DFT results

Ba2O6SnTi (space group Amm2, orthorhombic), neutral Ba vacancy, supercell of 30 atoms
functional: PBEsol
remark: doubtful: the moment doesn't fit the electron count, so bands are partly filled on this k-mesh
total spin moment m_s of the cell: 0.906 μB
largest atomic spin magnetic moment: 0.091 μB

stishovite (O2Si) (space group P42/mnm, tetragonal), N atom occupying an O lattice site, doped with 3.12% nitrogen and biaxially strained by +1% in the (001) plane
functional: r2SCAN
total spin moment m_s of the cell: 1 μB
largest atomic spin magnetic moment: 0.590 μB

InN (space group F-43m, cubic), neutral In vacancy, supercell of 32 atoms
functional: SCAN
total spin moment m_s of the cell: 3.074 μB
largest atomic spin magnetic moment: 0.499 μB

GeN8Si5 (space group I-4, tetragonal), In atom occupying a Si lattice site (site 2 of 2), 1-in-10 replacement
functional: r2SCAN
total spin moment m_s of the cell: 1 μB
largest atomic spin magnetic moment: 0.092 μB